DFT results

HSEsol run on MgZn2S2Se (Imm2), (100) surface plane, d_slab = 11.7 Å finished: calculated minimum direct band gap = 3.281 eV
r²SCAN run on Ta3TiC3Si (Cm), neutral C vacancy (next to 3 Ta and 2 Ti), 24-atom cell, from the pure elements (remark: doubtful: this method may have relaxed the cell to another structure than the given one) finished: ΔE_f = 1.96 eV